{"formula": "Cu4Si5S8", "sg": "I-4m2", "xc": "r²SCAN-L", "average ²⁹Si isotropic magnetic shielding [ppm]": 312, "spread of ²⁹Si σ_iso over crystallographic sites [ppm]": 140}